Q: What does r2SCAN+rVV10 give for a Cl atom (bonded to In of the surface; accepting an H bond from O) of reacted SiMe3Cl (split into C3H9Si (on O) and Cl (on In)) on amorphous InGaZnO4 with 6.9 OH groups/nm² (coverage = 0.86/nm2) (remark: one small patch, and a learned potential made the glass; the surface is metastable, as it has a lower form; other products may be lower)?
A: The Cl–In bond length to the surface is 2.44 Å, the r(H···A) as hydrogen-bond acceptor from O–H is 2.13 Å and the height along the surface normal, measured from the adsorbate-free slab's topmost heavy atom is 0.6 Å.

Task: estimate the r2SCAN result for an In atom (bonded to 5 O; 3.17 Å from the defect) at an O vacancy (charge +2; the missing O was bonded to 3 In and 1 Zn; nearest metals Zn at 1.9 Å, In at 2.3 Å, In at 2.6 Å, In at 2.7 Å and In at 3.2 Å) in amorphous In-Zn oxide (In:Zn = 2:1) (remark: such values missed their lab check, which had only other elements; a learned potential made the glass).
Answer: ¹¹⁵In C_Q -233 MHz and asymmetry parameter of the nuclear quadrupole interaction 0.84

Task: estimate the HSE06 result for the point defect B_{i} in monoclinic hafnium oxide [P2_1/c] (charge 0, spin 1/2, about C1 symmetry, nucleus: O with 1 B at 1.48 Å and 3 Hf at 2.10 to 2.21 Å, 1.48 Å from the atom with the most spin) (remark: this charge is never the stable one).
Answer: ¹⁷O A_iso -10.8 MHz, ¹⁷O anisotropic HFCC A_aniso (A∥ = A_iso + 2A_aniso) -6.61 MHz, CQ(¹⁷O) -3.02 MHz, nuclear quadrupole coupling asymmetry η 0.21, spin density integrated over the atom's Voronoi cell 0.052 electrons and integrated s spin density inside the atomic PAW sphere 0.001 electrons

Q: What does r2SCAN give for Ti on W's site in amorphous WN (mean over sites) (remark: not checked against measurements; a learned potential made the glass)?
A: The ΔE_sub, reference: bulk Ti, bulk W is -2.57 eV.